Within r2SCAN+D4, wurtzite GaAs (applied [0001]–[1-100] shear of +3.6%) is found to have a median energy of the optical transitions of 4.209 eV, an energy relative to the unstrained cell of 3.437 meV/atom and a shear stress of 1.368 GPa.

RuO4 [C2/c, monoclinic] (under uniaxial strain of +1.5% in the [100] direction, other dimensions fixed) was studied in rev-vdW-DF2, where its median energy of the optical transitions equals 4.331 eV, its energy relative to the unstrained cell equals -0.088 meV/atom and its uniaxial stress, positive in tension equals 0.332 GPa.

Ag2Na2Rb2SbP [Pm, monoclinic] was studied in DFT-PBEsol, where its median energy of the optical transitions equals 2.835 eV.

Ga3AlAu4Zr4 [P-43m, cubic] (under uniaxial strain of +3% in the [001] direction, other dimensions fixed) was studied in DFT-PBEsol, where its median energy of the optical transitions equals 2.306 eV, its energy relative to the unstrained cell equals 9.507 meV/atom and its uniaxial stress, positive in tension equals 5.003 GPa.

Within DFT-HSE06, Mg4SSe2Te [C2] is found to have a median energy of the optical transitions of 7.063 eV and an energy relative to the I-42m order of 5.591 meV/atom.

Within DFT-r2SCAN, BiRhSe [P213, cubic] (external pressure of 1.5 GPa) is found to have a median energy of the optical transitions of 2.084 eV.

Within DFT-PBEsol, Cu2B2S3Se [Pc, monoclinic] (-1.5% axial strain in the [100] direction) is found to have a median energy of the optical transitions of 4.959 eV, an energy relative to the unstrained cell of 1.750 meV/atom and a uniaxial stress, positive in tension of -2.462 GPa.

Within DFT-r2SCAN, MgPdCs2Br6 [I4/mmm, tetragonal] is found to have a median energy of the optical transitions of 6.590 eV.